P substituting for Al at the coincidence interface of Al-terminated θ-CuAl2(001) with Ti(0001), substitutional solute on the most compressed Al site, one solute atom per 1.08 nm² of interface, 3:15 surface-cell coincidence, in-plane rotation of 15°, in-plane strains of 0.1% and -3.6% in Ti
functional: DFT (r2SCAN)
remark: not checked against measurements; an idealized interface, with no sites tried inside the Ti; the partner has distorted; may depend strongly on the coverage; the host has moments that may be an artifact; the interface was relaxed in a higher electronic state
impurity segregation energy with respect to a substitutional lattice site in bulk CuAl2 (negative if bound): -0.96 eV